First-principles data

| Compound | Symmetry | Case | Functional | Calculated band gap [eV] |
|---|---|---|---|---|
| Zr₄NS | I4₁md | (110)-oriented surface, 8.4 Å slab | r²SCAN | 0.0 |
| ZnNaKO₂ | C2/c | (001)-oriented surface, 6.7 Å slab | GGA-PBEsol | 1.7 |